DFT results

Sc₆V₆C₂NH [Ima2, No. 46] was studied in r²SCAN, where its ρ_calc equals 4.08 g/cm^3, its formation energy with respect to competing phases equals 365 meV/atom, its E_coh per atom equals 4.86 eV atom⁻¹ and its DOS at EF equals 0.39 per eV per atom.

magnesium orthosilicate [Cmmm, No. 65] was studied in r²SCAN, where its ρ_calc equals 3.42 g/cm^3, its formation energy with respect to competing phases equals 150 meV/atom and its E_coh per atom equals 5.71 eV atom⁻¹. As measured, Mg2SiO4 (phase not stated) has a density of 3.21 g/cm³ (orthorhombic).